1. C_N near the Al2O3/GaN(0001) interface, 1.5 Å deep in GaN, interface 1, Ga-face (0001) GaN/Al2O3: r2SCAN meta-GGA (remark: one site in one model; a metastable level in HSE06; includes a wider rearrangement of the stack; its depth differs with its charge; the same calculation in HSE06 missed its lab check) defect transition level (+3/+2) above EV of GaN 0.35 eV
2. near-interface H interstitial at Al2SiO5 on GaN(0001), site in GaN, distance to interface 1 = 3.9 Å, GaN(0001) of Ga polarity next to Al2SiO5, q = +1: bound to 1 N, q = -1: bound to 3 Ga: HISS (remark: one site in one model; its depth differs with its charge; the same calculation in HSE06 missed its lab check) defect transition level (+1/-1) above EV of GaN 3.33 eV
3. a Ga vacancy near the interface of HfO2 on GaN(0001), 4.2 Å into the GaN from interface 2, the N face, (000-1), of GaN against HfO2, at a site bonded to 4 N: HSE06 hybrid DFT (remark: one site in one model; a metastable level; the defect moves or rebonds away from this site; this method missed its lab check) defect transition level (+2/+1) above EV of GaN 1.48 eV, trap depth below the GaN conduction band edge, +2/+1 transition 1.73 eV, defect level (+2/+1) above EV of a-HfO2 2.12 eV, trap depth below the conduction band of amorphous HfO2, +2/+1 transition 3.43 eV, defect transition level (+1/0) above EV of GaN 1.00 eV, trap depth below the GaN conduction band edge, +1/0 transition 2.21 eV
4. N vacancy near the interface of a Si3N4 layer on the polar faces of GaN, 1.5 Å deep in a-Si3N4 on Ga-face GaN (0001), interface 1: r2SCAN meta-GGA (remark: one site in one model; a metastable level in HSE06; the defect moves or rebonds away from this site; the same calculation in HSE06 missed its lab check) defect transition level (+1/0) above EV of GaN 1.91 eV, defect transition level (0/-1) above EV of GaN 1.43 eV
5. V_Ga close to the coherent Al0.25Ga0.75N/GaN(0001) heterointerface, Al0.25Ga0.75N strained to GaN, 6.1 Å deep in Al0.25Ga0.75N, from interface 2 (N-polar (000-1) GaN against Al0.25Ga0.75N), 4-fold N coordinated: HISS (remark: one site in one model; a metastable level in HSE06; the defect moves or rebonds away from this site; includes a wider rearrangement of the stack; a broken-symmetry spin state; the same calculation in HSE06 missed its lab check) defect transition level (+2/+1) above EV of GaN 0.26 eV
6. near-interface H interstitial at SiO2 on GaN(1-100), on the a-SiO2 side, 3.3 Å from interface 1, bonds: 1 O at charge +1, 1 Si at charge -1: HSE06 hybrid DFT (remark: one site in one model; one charge is only metastable; its depth differs with its charge; this method missed its lab check) defect transition level (+1/0) above EV of GaN 4.87 eV, trap depth below the GaN conduction band edge, +1/0 transition -1.66 eV, defect level (+1/0) above EV of a-SiO2 5.87 eV, trap depth below the conduction band of amorphous SiO2, +1/0 transition 1.60 eV, defect transition level (+1/-1) above EV of GaN 3.24 eV, trap depth below the GaN conduction band edge, +1/-1 transition -0.03 eV
7. N vacancy near the interface of pseudomorphic Al0.5Ga0.5N on GaN(0001), depth 6.1 Å in GaN, interface 2 = N-polar (000-1) GaN meeting Al0.5Ga0.5N, 4 Ga nearest neighbours: HISS (remark: one site in one model; the same calculation in HSE06 missed its lab check) defect transition level (+3/+1) above EV of GaN 0.89 eV, defect transition level (+1/0) above EV of GaN 3.61 eV, defect transition level (0/-1) above EV of GaN 3.66 eV